Within GGA-PBEsol, LiBiTi2O6 (R3) (+3% biaxial strain in the (0001) plane, other dimensions held) is found to have an energy difference ΔE with respect to the unstrained lattice of 16.95 meV/atom and a mean biaxial stress (tension positive) of 7.986 GPa. Within GGA-PBEsol, In3Ga2AlAs6 (P-4m2) is found to have a V/N of 25.4 Å3/atom. Within PET-OMat-S (machine-learned potential), Hf2TiNbN4 (Pmmm) is found to have a bulk modulus B_0 of 275 GPa. TaWCrP3 (P3m1) was studied in DFT-LDA, where its mass density equals 10.28 g/cc, its mean NN distance equals 2.383 angstrom, its lattice constant a equals 3.180 angstrom, its c-axis lattice parameter equals 9.404 angstrom and its average nearest-neighbor distance at the 6-coordinate Cr site equals 2.307 angstrom. Within MACE-MPA-0 (machine-learned potential), HfTiSi2 (Pmc21) (-3% uniaxial strain along [010]) is found to have a V/N of 15.7 Å3/atom. GaAlN2 (Cm) (-0.5% uniaxial strain along [010]) was studied in MACE-MPA-0+D3(BJ) (machine-learned potential), where its energy difference ΔE with respect to the unstrained lattice equals 0.229 meV/atom and its axial stress under uniaxial loading (tensile positive) equals -1.395 GPa. Within GGA-PBE, Ru2Br3I3 (Amm2) (+1.6% biaxial strain in the (100) plane, other dimensions held) is found to have a near-Fermi-level density of states (DOS, window half-width ≈ 0.2 eV) of 0.797 states/eV per atom. MgGeN2 (P3m1) was studied in r2SCAN meta-GGA, where its formation energy equals -0.50 eV per atom.